r²SCAN+D3(BJ) run on Ba₄H₄Se₄I₃Br (#8) (remark: doubtful: it includes the strain energy of another functional's geometry) finished: energy of mixing from BaHSeI and BaHSeBr in the P63mc structure = 4.138 meV/atom